DFT results

According to DFT-r2SCAN, SrMgCuZn2 [#44] has a Sr-site Vzz of 3.11 ×10²¹ V/m², a Sr quadrupolar asymmetry parameter ηQ of 0.28, a Sr quadrupolar coupling constant CQ (absolute value) of 22.9 MHz, a highest-frequency Sr NQR line of 3.80 MHz, a Mg-site Vzz of -0.37 ×10²¹ V/m² and a Mg quadrupolar asymmetry parameter ηQ of 0.55.
At the DFT-r2SCAN level, Sc5Sn2Sb2 [Cmce] shows a Sn-site Vzz of 10.2 ×10²¹ V/m², a Sn quadrupolar asymmetry parameter ηQ of 0.03, a Sb-site Vzz of -4.41 ×10²¹ V/m², a Sb quadrupolar asymmetry parameter ηQ of 0.51, a Sb quadrupolar coupling constant CQ (absolute value) of 57.9 MHz and a highest-frequency Sb NQR line of 16.6 MHz.
At the DFT-r2SCAN level, Hf4FeNi [I422] shows a Hf-site Vzz of 18.2 ×10²¹ V/m², a Hf quadrupolar asymmetry parameter ηQ of 1, a Hf quadrupolar coupling constant CQ (absolute value) of 1485 MHz, a highest-frequency Hf NQR line of 284 MHz, a Fe-site Vzz of -2.61 ×10²¹ V/m² and a Fe quadrupolar asymmetry parameter ηQ of 0.03.
At the DFT-r2SCAN level, LuNiP [#194] shows a Ni-site Vzz of 4.60 ×10²¹ V/m², a Ni quadrupolar asymmetry parameter ηQ of 0.00, a Ni quadrupolar coupling constant CQ (absolute value) of 18.0 MHz, a highest-frequency Ni NQR line of 9.01 MHz, a P-site Vzz of 0.09 ×10²¹ V/m² and a P quadrupolar asymmetry parameter ηQ of 0.00.
According to r2SCAN+rVV10, Tl2ErBiS4 [P2/m] has a Bi-site Vzz of 3.87 ×10²¹ V/m², a Bi quadrupolar asymmetry parameter ηQ of 0.07, a Bi quadrupolar coupling constant CQ (absolute value) of 39.5 MHz and a highest-frequency Bi NQR line of 6.58 MHz.
At the DFT-r2SCAN level, Hf4GaGe7 [#119] shows a Ga-site Vzz of -5.83 ×10²¹ V/m², a Ga quadrupolar asymmetry parameter ηQ of 0.00, a Ga quadrupolar coupling constant CQ (absolute value) of 24.1 MHz and a highest-frequency Ga NQR line of 12.0 MHz.
At the DFT-r2SCAN level, AgSF [#2] shows an Ag-site Vzz of -6.00 ×10²¹ V/m², an Ag quadrupolar asymmetry parameter ηQ of 0.68, a S-site Vzz of 10.9 ×10²¹ V/m², a S quadrupolar asymmetry parameter ηQ of 0.07, a S quadrupolar coupling constant CQ (absolute value) of 18.2 MHz and a highest-frequency S NQR line of 9.12 MHz.
At the r2SCAN+U level, ZnCr3(SO4)6 [#146] shows a Zn-site Vzz of 0.06 ×10²¹ V/m², a Zn quadrupolar asymmetry parameter ηQ of 0.00, a Zn quadrupolar coupling constant CQ (absolute value) of 0.166 MHz and a highest-frequency Zn NQR line of 0.050 MHz.
According to r2SCAN+U+rVV10, Cs2RbTiBr6 [#59] has a Cs-site Vzz of 3.05 ×10²¹ V/m², a Cs quadrupolar asymmetry parameter ηQ of 0.05, a Cs quadrupolar coupling constant CQ (absolute value) of 0.253 MHz, a highest-frequency Cs NQR line of 0.054 MHz, a Rb-site Vzz of 1.62 ×10²¹ V/m² and a Rb quadrupolar asymmetry parameter ηQ of 0.54.
At the DFT-r2SCAN level, Ag5InF8 [#82] shows an In-site Vzz of 1.99 ×10²¹ V/m², an In quadrupolar asymmetry parameter ηQ of 0.00, an In quadrupolar coupling constant CQ (absolute value) of 37.2 MHz and a highest-frequency In NQR line of 6.20 MHz.
At the r2SCAN+U level, AgCuScF6 [#15] shows a Sc-site Vzz of 2.50 ×10²¹ V/m², a Sc quadrupolar asymmetry parameter ηQ of 0.06, a Sc quadrupolar coupling constant CQ (absolute value) of 13.3 MHz and a highest-frequency Sc NQR line of 2.85 MHz.
At the r2SCAN+rVV10 level, AsSeCl [#14] shows a Cl-site Vzz of 20.5 ×10²¹ V/m², a Cl quadrupolar asymmetry parameter ηQ of 0.12, a Cl quadrupolar coupling constant CQ (absolute value) of 40.4 MHz and a highest-frequency Cl NQR line of 20.3 MHz.